tantalum disulphide, freestanding sheet, bilayer, parallel stacking, S above a hollow site by LDA => density of states within about 0.2 eV of the Fermi energy 0.748 states/eV per atom